First-principles data

* cubic diamond (carbon), substitutional W, μ_tot(q = +2) = 0 μB, μ_tot(q = +1) = 1 μB: HSE06 + one-dimensional multiphonon theory (remark: such values missed their lab check badly, and real capture can be far faster) direct MPE hole capture cross section at room temperature (initial charge +1) 2.1e-23 cm², direct MPE hole capture cross section at 450 K (initial charge +1) 3.4e-21 cm², hole capture coefficient Cp at room temperature by direct multiphonon capture, initial charge state +1 3.1e-16 cm³/s, thermal activation energy of σp near 300 K, hole capture by the defect in charge state +1 0.39 eV
* amorphous ZrO2 capacitor with TiN(001) electrodes and 5.2 excess O atoms per nm², N atom (bonded to 1 N at 1.41 Å and 4 Ti at 2.02 to 2.26 Å; 2.7 Å from the defect's centre; in the electrode's outer plane) at interstitial O (2.3 Å into the electrode from the electrode's outer plane) in a stack: r2SCAN ΔSCF (remark: atoms' shifts narrowly missed their lab check; one small model of the interface; includes a wider rearrangement of the stack; atoms move off their sites) ΔBE (N 1s, same atom, with defect minus without) 1.14 eV
* a Ga vacancy with added H near the interface of Al2O3 on GaN(0001), 0.8 Å into the GaN from interface 1, the Ga face, (0001), of GaN against Al2O3: TASK (remark: one site in one model; a metastable level in HSE06; a broken-symmetry spin state; the same calculation in HSE06 missed its lab check) E(0/-1) − EV, with EV of GaN 0.54 eV
* gas-phase dissociative electron attachment e⁻ + CrO2H(NMe2) → Cr(O)H(NMe2)⁻ + O: PBE0-D3(BJ)//ωB97X-D3(BJ) (remark: not checked against measurements; the double hybrid and the other functionals disagree) thermodynamic threshold (T = 0 K) 3.36 eV